Computed values

crystal, space group, case, functional, remark, result
c-BP, -, "Sn atom occupying a B lattice site (Sn_B), Δμi = 0 for all elements, relative to the elemental phases", rev-vdW-DF2 with HSE06 band edges, not converged with the cell's size; not checked against measurements, formation energy (EF = Eg/2) 4.93 eV; favored charge state for the Fermi level at the gap center 1 e
monoclinic Ga2O3, -, "Fe atom occupying a Ga lattice site (Fe_Ga), charge 0, spin 5/2, on the Ga site with 6 O at a mean 2.00 Å, about Cs symmetry, nucleus: Ga with 4 O at 1.83 to 1.86 Å, 3.3 Å from the atom with the most spin, mean of 2 alike", hybrid DFT (HSE06), the isotropic part lacks core polarization, smallest-magnitude principal value of the ⁶⁹Ga hyperfine tensor 3.96 MHz; gallium-69 hyperfine parameter along the principal axis of second-strongest coupling 4.58 MHz; largest-magnitude principal value of the ⁶⁹Ga hyperfine tensor 6.49 MHz
CHNH* on Rh(111), -, -, RPBE//rev-vdW-DF2, the same calculation in rev-vdW-DF2 missed its lab check, E_f [CH4(g)/NH3(g)/H2(g) reference] 1.86 eV
free-standing (100) film of 2 cation layers cut from body-centred tetragonal (P42/mnm) GaN, -, "indices defined for lattice constants 5.5, 5.5, 3.2 Å, nothing adsorbed", r2SCAN+rVV10, this method missed its lab check, "surface relaxation of the metal-layer spacing d_1,2 compared with the bulk crystal (first layer outermost, mean of both surfaces) -9.6 %"
breaking of the silicon-silicon bond in Si(OH)3-SiH3 (a molecular model of silicon) by NH3 under aqueous conditions, -, "3 additional explicit H₂O, etchant at 1 mol L⁻¹, associative reaction path", ωB97M-V/C-PCM//B3LYP-D4, this method missed its lab check, Gibbs free energy barrier at 25 °C (largest rise from the reactants or any preceding minimum) 96.7 kJ/mol; common logarithm of the transition-state theory (TST) rate per bond per second in 1 molar etchant at 25 °C -4.2
β-Si3N4, "P63/m, hexagonal", "Cr atom occupying a Si lattice site (Cr_Si), charge +1, spin 1/2, about Cs symmetry, nucleus: Cr with 4 N at 1.77 to 1.79 Å, part of the defect and with the most spin", r2SCAN on HSE06 geometries, "transition-metal guests' couplings missed their lab check; the orbital term is left out, and may be large; in a test radical the isotropic part was over 25% off the all-electron value", axial part (A∥ − A_iso)/2 of the ⁵³Cr hyperfine tensor -19.8 MHz
Ta((CH3)3CN)(N(CH3)2)(NH2) adsorbed on N-terminated ε-TaN(10-11), -, -, rev-vdW-DF2, -, total net Bader charge summed over the adsorbate atoms -0.27 e; work function shift on adsorption at 1 adsorbate per 1.96 nm² -0.70 eV; highest harmonic wavenumber of the adsorbate 3458 cm-1
amorphous indium gallium zinc oxide with an atomic ratio of In:Ga:Zn = 1:2:1, -, "O atom (neighbours Ga at 1.83 Å (which has 4 O), Ga at 1.91 Å (3 O), Ga at 1.92 Å (4 O); 2.87 Å from the defect) at an O vacancy (charge +1; the missing O was bonded to 2 Ga and 1 Zn; nearest metals Ga at 1.6 Å, Zn at 2.6 Å, Ga at 2.7 Å, Ga at 2.9 Å and Ga at 3.1 Å)", HSE06 on r2SCAN geometries, not checked against measurements; a learned potential made the glass; this form is never the stable one in HSE06, oxygen-17 isotropic hyperfine coupling (HFC) -84.0 MHz; oxygen-17 principal hyperfine parameter A of smallest magnitude -74.0 MHz; intermediate-magnitude ¹⁷O A-tensor principal component -75.0 MHz; largest-magnitude principal value of the ¹⁷O hyperfine tensor -104 MHz
gas-phase reaction e + GeF(NH2)2 → NH2⁺ + GeF(NH2) + 2e, -, -, r2SCAN-D4//ωB97X-D3(BJ), not checked against measurements, thermodynamic threshold energy at 0 K 12.48 eV
AlH(CH3)2_ads → Al(CH3)2_ads + H_ads on aluminum-terminated theta-phase CuAl2(001), -, -, r2SCAN+rVV10//rev-vdW-DF2, the same calculation in rev-vdW-DF2 missed its lab check, "forward activation barrier from the adsorbed reactant 0.61 eV; Ea,app (from the gas-phase reactant) -1.10 eV"
bulk ZrF4 crystal, C2/c, etch reaction ZrF4(s) + PMe3(g) → ZrF4(PMe3)(g), ωB97M-V//r2SCAN+rVV10, only r2SCAN+rVV10 has a lab check's verdict, energy of the overall reaction per atom removed 1.76 eV
Cl on S's site in free-standing monolayer 1T-SnS2, -, -, rev-vdW-DF2, depends on the cell's size; not checked against measurements, charge-neutral formation energy with respect to Cl2 gas and α-sulfur -0.55 eV
nitrogen substituting for oxygen in amorphous indium gallium zinc oxide (In:Ga:Zn = 1:1:4), -, "charge +1, as N bonded to an O, with O bonded to Zn at 1.91 Å, Zn at 1.94 Å, and N bonded to Zn at 1.98 Å, Zn at 1.99 Å, Zn at 2.05 Å", DFT (r2SCAN), a learned potential made the glass, O–N bond distance 1.524 Å; harmonic wavenumber of the highest localised defect vibration (host immobilised) 779 cm-1; Bader charge on that O atom -0.90 e; Bader charge on that N atom -0.89 e
C on the N site at the 180° domain boundary on the (10-10) plane in wurtzite AlN, -, "inversion boundary IDB* with zigzag structure, defect with q = -1, periodic wall area 93 Å² per defect, wall moved without bending", PBEsol on r2SCAN+rVV10 geometries, "not checked against measurements; uncorrected for its images' field, which can attract the wall", "ΔE‡ of the domain-wall step through the defect, easier direction 2.700 eV; energy barrier for the DW to step through the point defect, hard direction of motion 2.786 eV; overall activation energy for the domain wall to cross the defect, easier direction 2.926 eV; overall activation energy for the domain wall to cross the defect, harder direction 2.945 eV"
CdTe, "F-43m, cubic", "Cu substituting for Cd at the (111) coherent twin boundary, rotation twin, q = -1", DFT (r2SCAN), -, "Q_Bader(Cu), site nearest the fault plane 0.26 e; d_min(Cu–X) at the site nearest the fault plane, X = any neighboring atom 2.61 Å; Bader charge on Cu in the bulk-like region far from the fault 0.25 e; nearest-neighbor distance of Cu far from the fault 2.608 Å"
Ru, "P63/mmc, hexagonal", "exchange of a solute Pt atom with a neighboring Ru vacancy, jump vector (0.33, 0.67, 0.5) in fractional coordinates, jump length 2.64 Å", RPBE + a wind-force scattering model, the same calculation in r2SCAN missed its lab check; its sign is often wrong in transition metals, "K (= Z*w·ρ, j ∥ jump direction, negative along the electron flow) 28 μΩ cm"
gaseous Zr(SiH3)Cl3, -, -, ωB97X-D3(BJ), -, electric dipole magnitude 0.44 D
amorphous SiO2 slab carrying 4.1 F atoms per nm² of surface, -, "etch step (*O)2SiF2 + HF(g) + HF(g) → (*O)SiF3 + *OH + HF(g) (HF breaking the Si-O back bond, with a second HF as the proton's relay), at the silicon atom that originally has 1.56 and 1.58 Å Si-F bonds and 1.60 and 1.61 Å Si-O bonds, losing the 1.61 Å bond, 1.45 nm² per cell", r2SCAN+rVV10, "one edge is a state of the slab's back; one patch of a glass that a learned potential made; one site of one small amorphous model; the surface is metastable, as it has a lower form", "position of the slab's highest filled level prior to reaction, with the vacuum level set to zero -8.84 eV; energy of the lowest unoccupied state of the initial slab, referenced to vacuum -2.35 eV; slab HOMO energy vs. vacuum after reaction, with any gas-phase product removed -8.74 eV"
*CH4 → *CH3 + *H over Cu(111), -, -, r2SCAN+rVV10//rev-vdW-DF2, not checked against measurements, ΔE of reaction with adsorbates at infinite separation 0.45 eV
gaseous PtCl2, -, name: platinum dichloride, r2SCAN-D4//ωB97X-D3(BJ), "the singlet is spin-contaminated, so the true gap is probably about twice this", singlet energy relative to the triplet (without ZPE) 0.25 eV
amorphous indium gallium zinc oxide with an atomic ratio of In:Ga:Zn = 1:3:2, -, "Ga atom (neighbours O at 1.83, 1.89 and 1.93 Å; H at 1.55 Å; nearest metal Ga at 3.11 Å; 1.55 Å from the defect) at an O vacancy holding one H (charge -1; as H on metal; the missing O was bonded to 3 Ga; nearest metals Ga at 1.4 Å, In at 2.1 Å, Zn at 2.4 Å, Ga at 3.3 Å and Ga at 3.4 Å)", LAK on r2SCAN geometries, "such values missed their lab check; a learned potential made the glass; metals trap two of the electrons, and in HSE06 such forms are almost never as stable as charge +1", ⁷¹Ga NMR quadrupolar coupling parameter C_Q -27.5 MHz; EFG asymmetry parameter η 0.38
"surface reaction AlHF2_ads → AlF2_ads + H_ads on IrAl(110), Al/Ir termination", -, -, r2SCAN+rVV10//rev-vdW-DF2, the same calculation in rev-vdW-DF2 missed its lab check, "Ea,app (from the gas-phase reactant) -3.30 eV"
"MoOCl4* on B-precovered Mo(110), 23.2 B nm⁻²", -, in-plane cell area 1.12 nm², r2SCAN+rVV10//rev-vdW-DF2, the same calculation in rev-vdW-DF2 missed its lab check on clean surfaces; an adsorbed state may be short-lived, E_ads (negative if bound) -2.38 eV
gas-phase dissociative ionization e⁻ + SbCl2(OMe) → SbCl(OMe) + Cl⁺ + 2 e⁻, -, -, r2SCAN-D4//ωB97X-D3(BJ), not checked against measurements, thermodynamic threshold energy at 0 K 16.61 eV